Computed values

Compound	Space group	Functional	Atomic volume [A^3/atom]
trigonal In4ScAlAs5N	P3m1, No. 156	r2SCAN	25.2
AlScN2	C2/m	revPBE	10.3